Simulation summary

We ran r²SCAN on a neutral Ge monovacancy (VGe) in SrNiGe2 (space group R-3m, No. 166) (32-atom supercell) and found that its mean outward NN displacement Δr around the defect is 0.062 angstrom and its maximum host-atom displacement is 0.192 angstrom.

When a neutral Sn monovacancy (VSn) in Ca2SnGeSe4 (space group P2/m, No. 10) (32-atom supercell) is calculated with r²SCAN, the mean outward NN displacement Δr around the defect is 0.024 angstrom and the maximum host-atom displacement is 0.339 angstrom.

We ran r²SCAN on a neutral Ir vacancy (site 1 of 3) in La2Ir4CoAs3 (space group P-4m2) (30-atom cell) and found that its mean outward NN displacement Δr around the defect is -0.081 angstrom and its maximum host-atom displacement is 0.099 angstrom.

When a neutral Cd vacancy (site 5 of 6) in Cd6SSe4Te (space group Cm) (36-atom cell) is calculated with r²SCAN, the mean outward NN displacement Δr around the defect is -0.176 angstrom and the maximum host-atom displacement is 0.201 angstrom.

We ran r²SCAN on a neutral Ti-on-Ge antisite (next to 5 Ge, 2 Mo and 3 Ti) in TiMo2Ge6 (space group C222) (36-atom cell) and found that its mean outward NN displacement Δr around the defect is 0.001 angstrom and its maximum host-atom displacement is 0.106 angstrom.

When a neutral N vacancy (site 2 of 3) in Mg2MnGaN4 (space group Pmn21) (32-atom cell) is calculated with r²SCAN, the mean outward NN displacement Δr around the defect is -0.028 angstrom and the maximum host-atom displacement is 0.197 angstrom.

When neutral antisite Al on the Y sublattice (AlY) in YAlO3 (space group R-3c, No. 167) (40-atom supercell) is calculated with HSE, the mean outward NN displacement Δr around the defect is -0.342 angstrom and the maximum host-atom displacement is 0.350 angstrom.

When a neutral Au monovacancy (VAu) in LaPdAuSn2 (space group P4/nmm, No. 129) (30-atom supercell) is calculated with r²SCAN, the mean outward NN displacement Δr around the defect is -0.114 angstrom and the maximum host-atom displacement is 0.115 angstrom.

When a neutral Ag monovacancy (VAg) (site 3 of 4) in Ag4Al3 (space group P1, No. 1) (28-atom supercell) is calculated with r²SCAN, the mean outward NN displacement Δr around the defect is -0.041 angstrom and the maximum host-atom displacement is 0.082 angstrom.

When neutral antisite Mn on the Ir sublattice (MnIr) in MnIrPt2 (space group P4/mmm, No. 123) (32-atom supercell) is calculated with r²SCAN, the mean outward NN displacement Δr around the defect is 0.006 angstrom and the maximum host-atom displacement is 0.070 angstrom.

When a neutral Te monovacancy (VTe) (site 1 of 4) in ordered Cd0.25Zn0.75Te (space group R3m, No. 160) (32-atom supercell) is calculated with r²SCAN, the mean outward NN displacement Δr around the defect is -0.096 angstrom and the maximum host-atom displacement is 1.219 angstrom.

We ran r²SCAN on a neutral Sn monovacancy (VSn) in half-Heusler MgPtSn (24-atom supercell) and found that its mean outward NN displacement Δr around the defect is 0.130 angstrom and its maximum host-atom displacement is 0.130 angstrom.

When a neutral Sb monovacancy (VSb) (site 1 of 6) in In5Ga2AsSb6 (space group P1, No. 1) (28-atom supercell) is calculated with r²SCAN, the mean outward NN displacement Δr around the defect is -0.665 angstrom and the maximum host-atom displacement is 2.893 angstrom.

When a neutral Bi monovacancy (VBi) in La4BiAs2Te (space group P2/m, No. 10) (32-atom supercell) is calculated with r²SCAN, the mean outward NN displacement Δr around the defect is 0.027 angstrom and the maximum host-atom displacement is 0.058 angstrom.

When a neutral N monovacancy (v_N) (next to 5 Ti and 1 V) in Ti2VCN2 (space group I4mm, No. 107) (30-atom supercell) is calculated with r²SCAN, the mean outward NN displacement Δr around the defect is 0.081 angstrom and the maximum host-atom displacement is 0.113 angstrom.

We ran GGA-PBEsol on a neutral In monovacancy (VIn) in FrTl2In (space group P21/m, No. 11) (32-atom supercell) and found that its mean outward NN displacement Δr around the defect is -0.121 angstrom and its maximum host-atom displacement is 0.387 angstrom.

We ran GGA-PBEsol on a neutral Bi-on-Eu antisite in EuBi2O4Cl (space group P4/mmm) (32-atom cell) and found that its mean outward NN displacement Δr around the defect is 0.038 angstrom and its maximum host-atom displacement is 0.039 angstrom.

When a neutral Zn monovacancy (VZn) (site 1 of 2) in CdHgZnSe3 (space group P1, No. 1) (24-atom supercell) is calculated with GGA-PBEsol, the mean outward NN displacement Δr around the defect is -0.120 angstrom and the maximum host-atom displacement is 0.170 angstrom.

We ran r²SCAN on a neutral C monovacancy (VC) (next to 3 Sc and 3 Y) in YSc3C2S2 (space group P3m1, No. 156) (32-atom supercell) and found that its mean outward NN displacement Δr around the defect is 0.095 angstrom and its maximum host-atom displacement is 0.130 angstrom.

We ran r²SCAN on neutral antisite Sb on the Zr sublattice (SbZr) (8-fold site) in Zr5Sb3 (space group P63/mcm, No. 193) (48-atom supercell) and found that its mean outward NN displacement Δr around the defect is 0.058 angstrom and its maximum host-atom displacement is 0.143 angstrom.

When a neutral O vacancy (site 6 of 8) in Mg5Zn3O8 (space group Pm) (32-atom cell) is calculated with r²SCAN, the mean outward NN displacement Δr around the defect is -0.043 angstrom and the maximum host-atom displacement is 0.462 angstrom.

We ran r²SCAN on a neutral Pt monovacancy (VPt) in La3Pt2NiZn3 (space group P-62m, No. 189) (27-atom supercell) and found that its mean outward NN displacement Δr around the defect is 0.035 angstrom and its maximum host-atom displacement is 0.108 angstrom.

We ran GGA-PBEsol on a neutral Ga vacancy in Pt4Ni3Ga (space group C2/m) (32-atom cell) and found that its mean outward NN displacement Δr around the defect is -0.040 angstrom and its maximum host-atom displacement is 0.048 angstrom.

When a neutral Se monovacancy (VSe) (site 4 of 6) in WMo3Se6Te2 (space group Pm, No. 6) (24-atom supercell) is calculated with r2SCAN+rVV10, the mean outward NN displacement Δr around the defect is -0.036 angstrom and the maximum host-atom displacement is 0.073 angstrom.

When a neutral C monovacancy (VC) (next to 3 C) in GeSiC3 (space group Cm, No. 8) (50-atom supercell) is calculated with r²SCAN, the mean outward NN displacement Δr around the defect is 0.309 angstrom and the maximum host-atom displacement is 0.444 angstrom.

When a neutral Cs monovacancy (VCs) in Cs2KTiF6 (space group Fm-3m, No. 225) (30-atom supercell) is calculated with GGA-PBEsol, the mean outward NN displacement Δr around the defect is 0.096 angstrom and the maximum host-atom displacement is 0.153 angstrom.

When a neutral Pd-on-S antisite in PdBiS (space group P213) (24-atom cell) is calculated with r²SCAN, the mean outward NN displacement Δr around the defect is 0.014 angstrom and the maximum host-atom displacement is 0.302 angstrom.

We ran r²SCAN on a neutral Se monovacancy (VSe) (6-fold site) in Ge7SSe2Te4 (space group Cm, No. 8) (42-atom supercell) and found that its mean outward NN displacement Δr around the defect is -0.066 angstrom and its maximum host-atom displacement is 0.305 angstrom.

We ran r²SCAN on a neutral Mg vacancy (site 3 of 3) in Mg3GaAlN4 (space group Cc) (36-atom cell) and found that its mean outward NN displacement Δr around the defect is -0.042 angstrom and its maximum host-atom displacement is 0.372 angstrom.

When a neutral O monovacancy (VO) in CuCo2O4 spinel (28-atom supercell) is calculated with r²SCAN, the mean outward NN displacement Δr around the defect is 0.023 angstrom and the maximum host-atom displacement is 0.144 angstrom.

When a neutral C monovacancy (VC) (next to 6 Zr) in Zr3NbGa2C2 (space group P3m1, No. 156) (32-atom supercell) is calculated with r²SCAN, the mean outward NN displacement Δr around the defect is 0.060 angstrom and the maximum host-atom displacement is 0.118 angstrom.

We ran r²SCAN on a neutral In monovacancy (VIn) in InSb-I (32-atom supercell) and found that its mean outward NN displacement Δr around the defect is -0.393 angstrom and its maximum host-atom displacement is 0.393 angstrom.